First-principles data

Calculations on Au4Ti (I4/m) (under biaxial strain of +2% in the (001) plane, other dimensions fixed) with LDA (remark: doubtful: the average over energy may be far from the value at the Fermi level itself, and can even change the other way) yield an electronic DOS in a window of about ±0.2 eV centered on the Fermi energy of 0.686 states/eV per atom. With SG4, we obtain for Nb2Sr3O8 (R-3m) an average electron effective mass of 0.44 mₑ. With WC, we obtain for InAl3PAs3 (P3m1) (remark: doubtful: it includes the strain energy of another functional's geometry) a formation enthalpy of -0.4 eV/atom. With PET-OMat-S (machine-learned potential), we obtain for NbRuCoTi (F-43m) (remark: not the ground state) a volume per atom of 15 Å3/atom. Calculations on RuCo2NiIrAl5 (Amm2) with r2SCAN yield a formation enthalpy of -0.7 eV/atom. With r2SCAN, we obtain for Ti5Mg4 (I4/mmm) a net magnetic moment μ of 0.1 Bohr magnetons per atom. With r2SCAN, we obtain for Ba2P2O7 (C2/m) (remark: doubtful) a hole effective mass mh* harmonically averaged over directions of 2.878 mₑ. Calculations on Ag4Ni3Co (R3m) with PBEsol yield an electronic DOS in a window of about ±0.2 eV centered on the Fermi energy of 1.085 states/eV per atom, a spin polarization ratio near the Fermi energy of -64.21 % and a maximum site-projected spin moment of 1.804 μ_B. Calculations on Pt2RhAg5 (P3m1) with MACE-MPA-0 (machine-learned potential) yield a lowest optical-branch frequency at the BZ center (negative for an imaginary mode) of 21.50 1/cm. Calculations on Ni4Co3Fe (Immm) (biaxially strained by +0.8% in the (100) plane) with PBEsol yield an electronic DOS in a window of about ±0.2 eV centered on the Fermi energy of 1.097 states/eV per atom, a spin polarization ratio near the Fermi energy of -67.74 %, a maximum site-projected spin moment of 2.566 μ_B, an E_strain of 1.036 meV/atom and an average in-plane normal stress (+ tensile, − compressive) of 2.045 GPa. With r2SCAN, we obtain for MoCrNb4B4 (P4/m) a calculated Eg of 0.0 eV. Calculations on Al5GaAs4Sb2 (P3m1) with HSE06 yield a volume per atom of 25 Å3/atom. Calculations on RbSc5Te4Se4 (Cm) with revPBE0 yield a calculated lowest direct band-gap energy E_dir of 2.192 eV. With LDA, we obtain for CBrAs (R3m) an elastic tensor component C44 of 1.37 GPa. With HSE06, we obtain for PtNa2S2 (Immm) (+1.6% uniaxial deformation along [010]) a volume per atom of 20 Å3/atom. Calculations on Al5Rh3Pt2 (P4/mmm) with MACE-MPA-0 (machine-learned potential) yield a bulk modulus of 189 GPa.